DFT results

| Crystal | Symmetry | Theory | Result |
|---|---|---|---|
| BaPdCuGe2 | I-4m2 | r2SCAN meta-GGA | Im ε_inter at ħω = 0.5 eV 22; Im ε_inter at ħω = 0.75 eV 15; Im ε_inter at ħω = 1 eV 15; Im ε_inter at ħω = 1.25 eV 11; Im ε_inter at ħω = 1.5 eV 12; Im ε_inter at ħω = 2 eV 14 |
| Cs2LiIn3F12 | R-3m | r2SCAN meta-GGA | mh* (ab plane) 21 m₀; c-axis hole mass mh,c 17 m₀ |
| tantalum(V) fluoride | P2_1/c | r²SCAN+rVV10 | cohesive energy including spin-orbit coupling 5.46 eV per atom |
| Zr2Pd2Ag2InAl | P-4m2 | r2SCAN meta-GGA | partial DOS of Zr 4d states at EF per eV and Zr atom 0.82; partial DOS of Pd 4d states at EF per eV and Pd atom 0.18; partial DOS of Ag 4d states at EF per eV and Ag atom 0.081; partial DOS of In 5s states at EF per eV and In atom 0.014; partial DOS of In 5p states at EF per eV and In atom 0.22; partial DOS of Al 3p states at EF per eV and Al atom 0.31 |